Task: estimate the r2SCAN+rVV10 result for glassy zirconium aluminum titanium oxide (Zr0.58Al0.37Ti0.05O1.815) (remark: a learned potential made the glass).
Answer: harmonic specific heat at 100 K 0.187 J/g·K, harmonic specific heat at 150 K 0.306 J/g·K, harmonic specific heat at 200 K 0.404 J/g·K, harmonic specific heat at 250 K 0.479 J/g·K, harmonic specific heat at 300 K 0.534 J/g·K and harmonic specific heat at 400 K 0.607 J/g·K

Q: What does r2SCAN+rVV10 give for glassy Sb-Te-Se (29 at.% Te and 23 at.% Se, balance Sb) (remark: a learned potential made the glass)?
A: The harmonic specific heat at 100 K is 0.180 J/g·K, the harmonic specific heat at 150 K is 0.200 J/g·K, the harmonic specific heat at 200 K is 0.208 J/g·K, the harmonic specific heat at 250 K is 0.212 J/g·K, the harmonic specific heat at 300 K is 0.214 J/g·K and the harmonic specific heat at 400 K is 0.216 J/g·K.

Q: What does r2SCAN+rVV10 give for glassy HfON (37.8 at.% Hf, 35.5 at.% O and 26.7 at.% N) (remark: a learned potential made the glass)?
A: The harmonic specific heat at 500 K is 0.289 J/g·K and the harmonic specific heat at 600 K is 0.299 J/g·K.

Task: estimate the r2SCAN+rVV10 result for glassy SiSrON (35.9 at.% Si, 6.8 at.% Sr, 14.9 at.% O and 42.4 at.% N) (remark: a learned potential made the glass).
Answer: harmonic specific heat at 500 K 0.810 J/g·K and harmonic specific heat at 600 K 0.863 J/g·K

Task: estimate the r2SCAN+rVV10 result for glassy tantalum silicon oxide (Ta0.67Si0.33O2.335) (remark: a learned potential made the glass).
Answer: harmonic specific heat at 100 K 0.142 J/g·K, harmonic specific heat at 150 K 0.210 J/g·K, harmonic specific heat at 200 K 0.265 J/g·K, harmonic specific heat at 250 K 0.308 J/g·K, harmonic specific heat at 300 K 0.342 J/g·K and harmonic specific heat at 400 K 0.390 J/g·K

Q: What does r2SCAN+rVV10 give for glassy aluminum silicon oxide (Al0.87Si0.13O1.565) (remark: a learned potential made the glass)?
A: The harmonic specific heat at 500 K is 1.01 J/g·K and the harmonic specific heat at 600 K is 1.07 J/g·K.

Q: What does r2SCAN+rVV10 give for glassy S-As (15 at.% As, balance S) (remark: a learned potential made the glass)?
A: The harmonic specific heat at 500 K is 0.618 J/g·K and the harmonic specific heat at 600 K is 0.627 J/g·K.

Q: What does r2SCAN+rVV10 give for amorphous Hf79Y21 oxynitride with 8% N (remark: a learned potential made the glass)?
A: The harmonic specific heat at 500 K is 0.336 J/g·K and the harmonic specific heat at 600 K is 0.346 J/g·K.

Task: estimate the r2SCAN+rVV10 result for glassy Si-N-H-O (26 at.% N, 13 at.% H and 8 at.% O, balance Si, density 2.185 g/cm³) (remark: a learned potential made the glass).
Answer: harmonic specific heat at 500 K 0.988 J/g·K and harmonic specific heat at 600 K 1.05 J/g·K

Task: estimate the r2SCAN+rVV10 result for glassy Te-Ge (41 at.% Ge, balance Te) (remark: a learned potential made the glass).
Answer: harmonic specific heat at 100 K 0.188 J/g·K, harmonic specific heat at 150 K 0.212 J/g·K, harmonic specific heat at 200 K 0.222 J/g·K, harmonic specific heat at 250 K 0.227 J/g·K, harmonic specific heat at 300 K 0.230 J/g·K and harmonic specific heat at 400 K 0.233 J/g·K

Q: What does r2SCAN+rVV10 give for glassy Se-Ge-Ga (28 at.% Ge and 19 at.% Ga, balance Se) (remark: a learned potential made the glass)?
A: The harmonic specific heat at 100 K is 0.228 J/g·K, the harmonic specific heat at 150 K is 0.274 J/g·K, the harmonic specific heat at 200 K is 0.296 J/g·K, the harmonic specific heat at 250 K is 0.308 J/g·K, the harmonic specific heat at 300 K is 0.314 J/g·K and the harmonic specific heat at 400 K is 0.321 J/g·K.

Task: estimate the r2SCAN+rVV10 result for glassy silicon aluminum oxide (Si0.89Al0.11O1.945) (remark: a learned potential made the glass).
Answer: harmonic specific heat at 500 K 0.973 J/g·K and harmonic specific heat at 600 K 1.04 J/g·K

Q: What does DFT (r2SCAN) give for a-Zr-Al (27 at.% Al, balance Zr) (remark: a learned potential made the glass)?
A: The harmonic specific heat at 500 K is 0.330 J/g·K and the harmonic specific heat at 600 K is 0.332 J/g·K.

Task: estimate the r2SCAN+rVV10 result for glassy Se-Ge-Sn-Sb (18 at.% Ge, 13 at.% Sn and 6 at.% Sb, balance Se) (remark: a learned potential made the glass).
Answer: harmonic specific heat at 500 K 0.286 J/g·K and harmonic specific heat at 600 K 0.288 J/g·K

Task: estimate the r2SCAN+rVV10 result for glassy Nb-Ta-O (cation ratio Nb:Ta = 53:47) (remark: a learned potential made the glass; the cells have voids).
Answer: harmonic specific heat at 100 K 0.158 J/g·K, harmonic specific heat at 150 K 0.234 J/g·K, harmonic specific heat at 200 K 0.292 J/g·K, harmonic specific heat at 250 K 0.337 J/g·K, harmonic specific heat at 300 K 0.370 J/g·K and harmonic specific heat at 400 K 0.414 J/g·K

Task: estimate the r2SCAN+rVV10 result for glassy Te-Ge-Sb (6 at.% Ge and 6 at.% Sb, balance Te) (remark: a learned potential made the glass).
Answer: harmonic specific heat at 100 K 0.171 J/g·K, harmonic specific heat at 150 K 0.186 J/g·K, harmonic specific heat at 200 K 0.192 J/g·K, harmonic specific heat at 250 K 0.195 J/g·K, harmonic specific heat at 300 K 0.197 J/g·K and harmonic specific heat at 400 K 0.199 J/g·K

Task: estimate the r2SCAN+rVV10 result for an amorphous solid of 20.0% Na2O, 80.0% SiO2 by moles (remark: a learned potential made the glass).
Answer: harmonic specific heat at 500 K 1.01 J/g·K and harmonic specific heat at 600 K 1.06 J/g·K

Task: estimate the r2SCAN+rVV10 result for glassy SiCaBON (24.7 at.% Si, 10.9 at.% Ca, 6.3 at.% B, 35.5 at.% O and 22.7 at.% N) (remark: a learned potential made the glass).
Answer: harmonic specific heat at 500 K 0.951 J/g·K and harmonic specific heat at 600 K 1.01 J/g·K

Q: What does r2SCAN+rVV10 give for glassy SiLaON (26.7 at.% Si, 14.4 at.% La, 26.5 at.% O and 32.4 at.% N) (remark: a learned potential made the glass)?
A: The harmonic specific heat at 500 K is 0.567 J/g·K and the harmonic specific heat at 600 K is 0.598 J/g·K.

Task: estimate the DFT (r2SCAN) result for a-Fe-B-W (14 at.% B and 7 at.% W, balance Fe) (remark: a learned potential made the glass).
Answer: harmonic specific heat at 100 K 0.202 J/g·K, harmonic specific heat at 150 K 0.283 J/g·K, harmonic specific heat at 200 K 0.330 J/g·K, harmonic specific heat at 250 K 0.358 J/g·K, harmonic specific heat at 300 K 0.375 J/g·K and harmonic specific heat at 400 K 0.396 J/g·K

Task: estimate the r2SCAN+rVV10 result for glassy SiC1.174 (density 2.598 g/cm³) (remark: a learned potential made the glass; the glass is under strong stress).
Answer: harmonic specific heat at 500 K 1.04 J/g·K and harmonic specific heat at 600 K 1.10 J/g·K

Task: estimate the r2SCAN+rVV10 result for glassy yttrium silicon zirconium oxide (Y0.5Si0.29Zr0.21O1.75) (remark: a learned potential made the glass).
Answer: harmonic specific heat at 500 K 0.598 J/g·K and harmonic specific heat at 600 K 0.622 J/g·K

Q: What does DFT (r2SCAN) give for a-Co-P-Fe-Ta (25 at.% P, 16 at.% Fe and 15 at.% Ta, balance Co) (remark: a learned potential made the glass)?
A: The harmonic specific heat at 100 K is 0.181 J/g·K, the harmonic specific heat at 150 K is 0.248 J/g·K, the harmonic specific heat at 200 K is 0.285 J/g·K, the harmonic specific heat at 250 K is 0.307 J/g·K, the harmonic specific heat at 300 K is 0.321 J/g·K and the harmonic specific heat at 400 K is 0.336 J/g·K.

Task: estimate the r2SCAN+rVV10 result for glassy SiAlON (20.7 at.% Si, 16.3 at.% Al, 57.3 at.% O and 5.7 at.% N) (remark: a learned potential made the glass).
Answer: harmonic specific heat at 500 K 0.987 J/g·K and harmonic specific heat at 600 K 1.05 J/g·K

Task: estimate the r2SCAN+rVV10 result for glassy silicon boron oxide (Si0.57B0.43O1.785) (remark: a learned potential made the glass; the cells have voids).
Answer: harmonic specific heat at 500 K 1.05 J/g·K and harmonic specific heat at 600 K 1.14 J/g·K

Q: What does r2SCAN+rVV10 give for glassy hafnium titanium yttrium oxide (Hf0.55Ti0.3Y0.15O1.925) (remark: a learned potential made the glass)?
A: The harmonic specific heat at 100 K is 0.141 J/g·K, the harmonic specific heat at 150 K is 0.215 J/g·K, the harmonic specific heat at 200 K is 0.274 J/g·K, the harmonic specific heat at 250 K is 0.318 J/g·K, the harmonic specific heat at 300 K is 0.350 J/g·K and the harmonic specific heat at 400 K is 0.391 J/g·K.

Task: estimate the r2SCAN+rVV10 result for amorphous Si66C34 at 2.531 g/cm³ (remark: a learned potential made the glass).
Answer: harmonic specific heat at 100 K 0.218 J/g·K, harmonic specific heat at 150 K 0.394 J/g·K, harmonic specific heat at 200 K 0.542 J/g·K, harmonic specific heat at 250 K 0.659 J/g·K, harmonic specific heat at 300 K 0.749 J/g·K and harmonic specific heat at 400 K 0.869 J/g·K

Q: What does r2SCAN+rVV10 give for glassy HfLaAlON (27.7 at.% Hf, 9.1 at.% La, 2.8 at.% Al, 34.4 at.% O and 26 at.% N) (remark: a learned potential made the glass)?
A: The harmonic specific heat at 500 K is 0.311 J/g·K and the harmonic specific heat at 600 K is 0.321 J/g·K.

Task: estimate the r2SCAN+rVV10 result for glassy IGTO (Sn:In:Ga = 59:27:14) (remark: a learned potential made the glass).
Answer: harmonic specific heat at 500 K 0.447 J/g·K and harmonic specific heat at 600 K 0.462 J/g·K

Q: What does r2SCAN+rVV10 give for amorphous Al66Nb27Hf7 oxide (remark: a learned potential made the glass)?
A: The harmonic specific heat at 500 K is 0.708 J/g·K and the harmonic specific heat at 600 K is 0.741 J/g·K.

Q: What does r2SCAN+rVV10 give for glassy Ge-Se-Te (36 at.% Se and 28 at.% Te, balance Ge) (remark: a learned potential made the glass)?
A: The harmonic specific heat at 100 K is 0.199 J/g·K, the harmonic specific heat at 150 K is 0.234 J/g·K, the harmonic specific heat at 200 K is 0.250 J/g·K, the harmonic specific heat at 250 K is 0.259 J/g·K, the harmonic specific heat at 300 K is 0.264 J/g·K and the harmonic specific heat at 400 K is 0.269 J/g·K.

Task: estimate the r2SCAN+rVV10 result for glassy Te-Se-Sb (39 at.% Se and 11 at.% Sb, balance Te) (remark: a learned potential made the glass).
Answer: harmonic specific heat at 100 K 0.188 J/g·K, harmonic specific heat at 150 K 0.209 J/g·K, harmonic specific heat at 200 K 0.218 J/g·K, harmonic specific heat at 250 K 0.222 J/g·K, harmonic specific heat at 300 K 0.225 J/g·K and harmonic specific heat at 400 K 0.227 J/g·K